Calculated properties

crystal & space group & theory & screened Coulomb repulsion μ & Coulomb repulsion μ* for phonons of 25 meV & repulsion by spin fluctuations μₛ \\
\hline
β-Sn & I41/amd & LDA & 0.22 & 0.09 & 0.05 \\